Simulation summary

* indium zinc oxide (amorphous, 1 In per 1 Zn), O atom (bonded to 4 In; 3.62 Å from the defect) at interstitial H (charge -1; as a hydroxyl; nearest metals Zn at 2.0 Å, In at 2.4 Å, In at 2.7 Å, In at 2.7 Å and In at 3.0 Å): DFT-r2SCAN (remark: such values missed their lab check; a learned potential made the glass; metals trap two of the electrons, and in HSE06 such forms are almost never as stable as charge +1; the sign means little, as η is near 1) electric quadrupole coupling constant C_Q of the O-17 nucleus 2.74 MHz, η (EFG) 0.97
* amorphous phase of In-Ga-Zn-O with 4:2:3 cation stoichiometry, O atom (bonded to 3 In; 4.00 Å from the defect) at interstitial H (charge -1; as a hydroxyl; nearest metals Zn at 2.5 Å, Zn at 2.5 Å, In at 2.6 Å, In at 2.9 Å and In at 3.0 Å): DFT-r2SCAN (remark: such values missed their lab check; a learned potential made the glass; it may ionize in a larger cell; metals trap two of the electrons, and in HSE06 such forms are almost never as stable as charge +1) electric quadrupole coupling constant C_Q of the O-17 nucleus 5.29 MHz, η (EFG) 0.04
* amorphous InGaZnO4, O atom (bonded to 1 In, 1 Ga and 1 Zn; 3.07 Å from the defect) at an O vacancy holding one H (charge -1; as H on metal; the missing O was bonded to 1 In and 3 Zn; nearest metals In at 1.4 Å, Zn at 2.2 Å, Zn at 2.4 Å, Zn at 3.0 Å and In at 3.2 Å): HSE06 on r²SCAN geometries (remark: such values missed their lab check; a learned potential made the glass; metals trap two of the electrons, and in HSE06 such forms are almost never as stable as charge +1; includes a lasting rearrangement of the glass) electric quadrupole coupling constant C_Q of the O-17 nucleus 6.18 MHz
* amorphous phase of In-Ga-Zn-O with 1:2:1 cation stoichiometry, O atom (bonded to 2 In, 1 Ga and 1 Zn; 3.50 Å from the defect) at an O vacancy holding one H (charge +1; as H on metal; the missing O was bonded to 2 In and 1 Ga; nearest metals In at 2.0 Å, In at 2.1 Å, Ga at 3.0 Å, In at 3.3 Å and Zn at 3.3 Å): HSE06 on r²SCAN geometries (remark: such values missed their lab check; a learned potential made the glass) electric quadrupole coupling constant C_Q of the O-17 nucleus -2.19 MHz
* amorphous Ga-Zn oxide (Ga:Zn = 5:1), O atom (bonded to 3 Ga at 1.85 to 1.99 Å), defect-free, quenched sample 2: r²SCAN with semicore states (remark: such values missed their lab check; a learned potential made the glass) electric quadrupole coupling constant C_Q of the O-17 nucleus 5.21 MHz
* amorphous phase of In-Ga-Zn-O with 1:4:1 cation stoichiometry, O atom (bonded to 2 In and 2 Ga; to 1 In and 2 Ga without the defect; 3.28 Å from the defect) at an O vacancy holding one H (charge -1; as H on metal; the missing O was bonded to 3 Ga; nearest metals Ga at 1.8 Å, Ga at 2.0 Å, Ga at 2.3 Å, In at 2.8 Å and Ga at 2.9 Å): LAK on r²SCAN geometries (remark: such values missed their lab check; a learned potential made the glass; metals trap two of the electrons, and in HSE06 such forms are almost never as stable as charge +1; includes a lasting rearrangement of the glass) electric quadrupole coupling constant C_Q of the O-17 nucleus 4.04 MHz
* Ga2O3 in the amorphous state, O atom (bonded to 3 Ga; 3.04 Å from the defect) at an O vacancy (charge 0; the missing O was bonded to 3 Ga; nearest metals Ga at 1.5 Å, Ga at 1.7 Å, Ga at 2.0 Å, Ga at 2.8 Å and Ga at 3.1 Å): DFT-r2SCAN (remark: such values missed their lab check; a learned potential made the glass) electric quadrupole coupling constant C_Q of the O-17 nucleus 6.07 MHz, η (EFG) 0.16
* indium gallium oxide (amorphous, 3 In per 1 Ga), O atom (bonded to 4 In at 2.15 to 2.38 Å), defect-free, quenched sample 1: LAK on r²SCAN geometries (remark: such values missed their lab check; a learned potential made the glass) electric quadrupole coupling constant C_Q of the O-17 nucleus 1.73 MHz